crystal; space group; method; remark; result
FeCuZn; P4/nmm; r2SCAN meta-GGA; -; "maximum local moment m_max 2.75 μ_B; μ_0M_s 0.00 T; magnitude of the spin polarisation P at the Fermi energy 0.00 %; ferromagnetic stabilization energy relative to the lowest competing magnetic order -23 meV per magnetic atom"
Mg2Mn3O8; P63mc; r²SCAN+U; -; "maximum local moment m_max 2.61 μ_B; μ_0M_s 0.79 T; ferromagnetic stabilization energy relative to the lowest competing magnetic order 1 meV per magnetic atom"
CrTiSe4; P2/m; r2SCAN meta-GGA; -; "maximum local moment m_max 2.65 μ_B; μ_0M_s 0.21 T; magnitude of the spin polarisation P at the Fermi energy 51 %; ferromagnetic stabilization energy relative to the lowest competing magnetic order 8 meV per magnetic atom"
GdTe2; P4/nmm; r2SCAN meta-GGA; the magnetic order is undecided; "maximum local moment m_max 7.05 μ_B; μ_0M_s 0.00 T; magnitude of the spin polarisation P at the Fermi energy 0.00 %; ferromagnetic stabilization energy relative to the lowest competing magnetic order -3 meV per magnetic atom"
CuCrO4; P-1; r²SCAN+U; -; "maximum local moment m_max 0.71 μ_B; μ_0M_s 0.00 T; ferromagnetic stabilization energy relative to the lowest competing magnetic order -2 meV per magnetic atom"
Fe4CoAl2; R-3m; r2SCAN meta-GGA; -; "maximum local moment m_max 2.69 μ_B; μ_0M_s 1.50 T; magnitude of the spin polarisation P at the Fermi energy 32 %; ferromagnetic stabilization energy relative to the lowest competing magnetic order 78 meV per magnetic atom"
Mn6C; Cmcm; r2SCAN meta-GGA; the magnetic order is undecided; "maximum local moment m_max 3.84 μ_B; μ_0M_s 0.05 T; magnitude of the spin polarisation P at the Fermi energy 8 %"
YFeH4; Cmcm; r²SCAN+rVV10; -; "maximum local moment m_max 0.83 μ_B; μ_0M_s 0.24 T; ferromagnetic stabilization energy relative to the lowest competing magnetic order 8 meV per magnetic atom"
Ca6Co3FeO12; C2; r²SCAN+U; -; "maximum local moment m_max 3.94 μ_B; μ_0M_s 0.00 T; ferromagnetic stabilization energy relative to the lowest competing magnetic order -1 meV per magnetic atom"
CuMn2(PO4)2; P-1; r²SCAN+U; -; "maximum local moment m_max 4.19 μ_B; μ_0M_s 0.68 T; ferromagnetic stabilization energy relative to the lowest competing magnetic order -28 meV per magnetic atom"
FeRh7; Fm-3m; r2SCAN meta-GGA; -; "maximum local moment m_max 3.47 μ_B; μ_0M_s 0.00 T; magnitude of the spin polarisation P at the Fermi energy 0.00 %; ferromagnetic stabilization energy relative to the lowest competing magnetic order -81 meV per magnetic atom"
Y4MnGa12; Im-3m; r2SCAN meta-GGA; -; "maximum local moment m_max 2.95 μ_B; μ_0M_s 0.09 T; magnitude of the spin polarisation P at the Fermi energy 12 %; ferromagnetic stabilization energy relative to the lowest competing magnetic order 20 meV per magnetic atom"